Within PBEsol, Si: the Si(001) surface with 1 O, 1 Si and 1 H added, structure 2b08fc is found to have an energy relative to the starting structure of -1.52 eV.

Within PBEsol, HfO2: polar orthorhombic HfO2 with 2 Si added, and 2 Hf and 1 O removed, in charge state +2, structure 440022 is found to have an energy relative to the starting structure of -0.07 eV.